CaC (No. 15) / r²SCAN / bulk modulus: 34 GPa
Bi8Fe5Cr3O24 (No. 1) / r²SCAN+U / bulk modulus: 117 GPa
TiBe2C2 (No. 164) / r²SCAN / bulk modulus: 233 GPa
Pb2Ni3O8 (No. 12) / r²SCAN+U / bulk modulus: 62 GPa
alpha-MnTe2O5 / r²SCAN+U / bulk modulus: 54 GPa
RaTcO3 (R-3m) / r²SCAN / bulk modulus: 112 GPa
Sr3Ca2Pt4Zn2P6 (P-3m1) / r²SCAN / bulk modulus: 90 GPa
Sr9Mg4AgBi9 (No. 26) / r²SCAN+rVV10 / bulk modulus: 35 GPa
RuSi2 (P4/mmm) / r²SCAN / bulk modulus: 192 GPa
Pt5SeS4 (No. 84) / r²SCAN / bulk modulus: 138 GPa
RbTlS2 (No. 166) / r²SCAN+rVV10 / bulk modulus: 45 GPa
Sc2SeS (No. 194) / r²SCAN / bulk modulus: 95 GPa
L21 Fe2VAl / r²SCAN / bulk modulus: 239 GPa
Be4Ti5B8O26 (No. 82) / r²SCAN+U / bulk modulus: 235 GPa
Pt2Te3 (R-3m) / r²SCAN+rVV10 / bulk modulus: 64 GPa
AgScSe2 (No. 164) / r²SCAN / bulk modulus: 69 GPa